Calculated properties

Task: estimate the r2SCAN+rVV10 result for Ge(SeO₄)₂ (C2/c, No. 15).
Answer: lattice thermal conductivity in its best direction at 300 K by the Boltzmann equation in r2SCAN 7.01 W/(m K)

Q: What does DFT (r2SCAN) give for ordered AlAs₀.₅P₀.₅ (P-4m2, No. 115)?
A: The lattice thermal conductivity in its best direction at 300 K by the Boltzmann equation in r2SCAN is 69.50 W/(m K).

Task: estimate the DFT (r2SCAN) result for Cu2InGaSe4 (I-4).
Answer: lattice thermal conductivity in its best direction at 300 K by the Boltzmann equation in r2SCAN 6.57 W/(m K)

Q: What does DFT (r2SCAN) give for ordered Cd₀.₈Zn₀.₂Se (R3m, No. 160)?
A: The lattice thermal conductivity in its best direction at 300 K by the Boltzmann equation in r2SCAN is 4.52 W/(m K).